First-principles data

| compound | symmetry | functional | result |
|---|---|---|---|
| NbRh | P2/m | DFT-PBEsol | DOS within ~0.4 eV of EF 0.965 states/eV per atom |
| AuGaS2 | R-3m | DFT-PBEsol | average volume per atom 19.8 Å³ per atom |